Calculated properties

When a vacancy–boron defect pair (V(N)–B(Al)) in AlN (charge -1, atom: Al with 3 N at 1.92 to 2.06 Å and 1 B at 2.30 Å, 1.7 Å from the defect) is calculated with r2SCAN, the ground-state partial charge on aluminum from Bader analysis is 2.18 e and the Bader charge difference Δq of Al (defective minus pristine crystal) is -0.22 e. When vacancy-assisted aluminum migration in IrO2 (#136) (occupying the Ir lattice site, associated with a missing Ir atom) is calculated with r2SCAN, the Bader charge on Al at the saddle point is 2.60 e, the transition-state aluminum magnetic moment is 0.01 Bohr magnetons, the defect relaxation volume in the saddle-point configuration is -1.1 Å³ and the shortest Al–O separation in the transition-state geometry is 1.84 Å. When an Al atom (in C2H6Al; bonded to 2 C, and to 2 O of the surface) of the adsorbed product of the step O-SiMe3* + Al2Me6 → O-Al2Me5* + SiMe4 (earlier: SiMe3(NMe2) binds at O-H and loses NMe2 as HNMe2) on hydroxylated (0001) surface of α-Al2O3 with a bridging OH density of 15.3 nm⁻² (at a coverage of 0.73/nm²) is calculated with r²SCAN on r²SCAN+rVV10 geometries (remark: the product may have lower forms), the initial-state Bader charge of Al (no core hole) is 2.38 e, the Bader charge on Al in the core-hole state, including the charge of the hole is 2.58 e and the increase in the adsorbate's Bader electron population with the core hole (an overestimate of the charge transfer) is 0.27. We ran r2SCAN on aluminum interstitial in amorphous SiOCN with 11% hydrogen (total cell charge +1, mean over cells of the lowest-energy site) (remark: the glass is a bond-switching model) and found that its Bader effective charge of Al, positive for electron loss is 2.38 e and its N↑ − N↓ is 0 Bohr magnetons. When Al at an W site in a-W4N (mean value over the sites sampled) is calculated with r2SCAN (remark: a learned potential made the glass), the Bader effective charge of Al, positive for electron loss is 1.75 e, the atoms-in-molecules (AIM) volume of Al is 6.7 Å³, the atomic magnetic moment of Al is 0.0 Bohr magnetons and the minimum interatomic distance to Al is 2.30 Å. We ran r2SCAN on a substitutional aluminum dopant (Al(Cu)) in Cu (#225) and found that its QTAIM atomic charge q(Al) is 1.76 e, its Al magnetic moment is 0.0 Bohr magnetons, its V_rel is 2.6 Å³ and its d_min(Al-Cu) is 2.54 Å. We ran r2SCAN on Al interstitial in a-Zr2Al2O7 (q = +3, mean over supercells) (remark: a learned potential made the glass) and found that its QTAIM charge of Al at the transition state of migration is 2.57 e, its N↑ − N↓ at the saddle point of migration is 0 Bohr magnetons, its shortest interatomic distance to Al at the migration transition state is 1.72 Å and its distortion energy of the amorphous matrix at the saddle point for migration is 7.66 eV. We ran r2SCAN on vacancy-assisted aluminum migration in TiSi2 (#70) (substitutional on the Si site, paired with V_Si, lattice parameters a < b < c) and found that its Bader charge on Al at the saddle point is 0.98 e, its transition-state aluminum magnetic moment is 0.0 Bohr magnetons, its defect relaxation volume in the saddle-point configuration is 5.2 Å³, its shortest Al–Si separation in the transition-state geometry is 2.55 Å and its shortest Al–Ti separation in the transition-state geometry is 2.61 Å. We ran r²SCAN on r²SCAN+rVV10 geometries on an Al atom (in AlCl2; bonded to 2 Cl, and to 2 Ru of the surface) of reacted AlCl3 (split into AlCl2 (on Ru) and Cl (on Al and Ru)) on clean (110) surface of RuAl (at a coverage of 1.00/nm²) (remark: other products may be lower) and found that its initial-state Bader charge of Al (no core hole) is 2.00 e, its Bader charge on Al in the core-hole state, including the charge of the hole is 1.19 e and its increase in the adsorbate's Bader electron population with the core hole (an overestimate of the charge transfer) is 1.61. We ran r2SCAN on an Al atom (bonded to 4 O at 1.74 to 1.79 Å; 3.6 Å into the amorphous Al2O3 from the electrode's outer plane) in a stack of amorphous Al2O3 film with TaN(001) top and bottom electrodes and 4.8 × 10¹⁴ cm⁻² of extra oxygen (remark: one small model of the interface; the stack has a lower, rebuilt form) and found that its ground-state atoms-in-molecules (AIM) charge on Al is 2.58 e and its screening charge (electrons gained) on the core-hole atom in bands within roughly 1 eV of EF is 0.00. When a surface Al atom (bonded to 9 Al, and to O of the adsorbate; 0.1 Å above the adsorbate-free surface's top heavy atom; one of 3 alike) beside adsorbed atomic O on bare Al(111) (coverage 0.91 per nm²) is calculated with r²SCAN on r²SCAN+rVV10 geometries, the initial-state Bader charge of Al (no core hole) is 0.69 e and the Bader charge on Al in the core-hole state, including the charge of the hole is -0.49 e. When a fluorine–aluminum defect pair (F(O)–Al(Si)) in low quartz (SiO2) (charge 0, atom: Al with 3 O at 1.68 to 1.70 Å and 1 F at 1.89 Å, part of the defect) is calculated with r2SCAN, the ground-state partial charge on aluminum from Bader analysis is 2.50 e.